Calculated properties

When C vacancy at the Si-type core of the Frank partial of vacancy character in C1 Si1 [#186] (4H polytype, b = 1/4[0001], line direction ⟨11-20⟩, fault plane (0001), lowest-energy core found, one defect every 12.3 Å along the line) is calculated with dielectric-dependent r2SCAN hybrid on r2SCAN geometries (remark: the same calculation in r2SCAN missed its lab check in Si; may include the metastable core's own relaxation), the E$_b$ to the dislocation (E$_b$ > 0 attractive), E$_F$ at midgap, q$_{core}$ = 0, q$_{bulk}$ = +2 is 2.90 eV.